| Compound | Space group | Functional | Calculated VBM–CBM gap [eV] |
|---|---|---|---|
| Mn3O4 | I41/amd | r2SCANh | 2.25 |
| Si2BP | P2221, No. 17 | HSE06 | 0.54 |
| BiLa3O6 | Ibca, No. 73 | HSE06 | 4.04 |
| MgSb2Te4 | R-3m, No. 166 | HSE06 | 0.99 |
| InZn2AgTe4 | I-42m, No. 121 | r2SCAN+rVV10 | 1.06 |
| HfCdN2 | P3m1, No. 156 | DD-RSH-CAM with spin-orbit coupling | 2.12 |
| IrMnBr6 | C2, No. 5 | HSE06 | 0.06 |
| Mo4AlS8 | F-43m, No. 216 | HSE06 | 1.00 |
| CdZn2S3 | Cmc21 | r2SCANh | 2.92 |
| NiRaS2 | Cmcm, No. 63 | r2SCAN+U | 0.92 |
| Mg3SeS2 | P-3m1, No. 164 | r2SCAN | 2.66 |
| BeSr2Si2O7 | P-421m, No. 113 | DD-RSH-CAM with spin-orbit coupling | 9.10 |